Compound  Symmetry  Theory  Result
Ca2PdZn2P3  P6_3/mmc  r²SCAN  partial DOS of Ca 3d states at EF per eV and Ca atom 0.10; partial DOS of Pd 4d states at EF per eV and Pd atom 0.41; partial DOS of Zn 3d states at EF per eV and Zn atom 0.001; partial DOS of P 3p states at EF per eV and P atom 0.22
AcAgHg  P-6m2  r²SCAN  partial DOS of Ac 6d states at EF per eV and Ac atom 0.96; partial DOS of Ac 5f states at EF per eV and Ac atom 0.18; partial DOS of Ag 4d states at EF per eV and Ag atom 0.030; partial DOS of Hg 5d states at EF per eV and Hg atom 0.014
Hf5Te8  C2/m  r2SCAN+rVV10  partial DOS of Hf 5d states at EF per eV and Hf atom 0.84; partial DOS of Te 5s states at EF per eV and Te atom 0.005; partial DOS of Te 5p states at EF per eV and Te atom 0.086
BaRhPdIn2  P4/nmm  r²SCAN  partial DOS of Ba 5d states at EF per eV and Ba atom 0.46; partial DOS of Rh 4d states at EF per eV and Rh atom 0.58; partial DOS of Pd 4d states at EF per eV and Pd atom 0.21; partial DOS of In 5s states at EF per eV and In atom 0.081; partial DOS of In 5p states at EF per eV and In atom 0.59
Hf2SbSe2  R-3m  r2SCAN+rVV10  partial DOS of Hf 5d states at EF per eV and Hf atom 0.77; partial DOS of Sb 5s states at EF per eV and Sb atom 0.013; partial DOS of Sb 5p states at EF per eV and Sb atom 0.11; partial DOS of Se 4p states at EF per eV and Se atom 0.14
SrMgAu2Ge2  P-3m1  r²SCAN  partial DOS of Sr 4d states at EF per eV and Sr atom 0.46; partial DOS of Au 5d states at EF per eV and Au atom 0.11; partial DOS of Ge 4s states at EF per eV and Ge atom 0.025; partial DOS of Ge 4p states at EF per eV and Ge atom 0.56
HfNiAs  P-6m2  r²SCAN  partial DOS of Hf 5d states at EF per eV and Hf atom 1.03; partial DOS of Ni 3d states at EF per eV and Ni atom 0.51; partial DOS of As 4s states at EF per eV and As atom 0.013; partial DOS of As 4p states at EF per eV and As atom 0.080
ZrFe4B  P6/mmm  r²SCAN  partial DOS of Zr 4d states at EF per eV and Zr atom 0.57; partial DOS of Fe 3d states at EF per eV and Fe atom 0.51; partial DOS of B 2p states at EF per eV and B atom 0.21